{"compound": "LaInS3", "space_group": "Pnma", "method": "an optimally tuned hybrid with spin-orbit coupling", "calculated band gap [eV]": 2.0}
{"compound": "NiHfF6", "space_group": "R-3", "system": "(01-12) surface", "method": "r2SCAN+U", "surface formation energy [J m-2]": 0.5}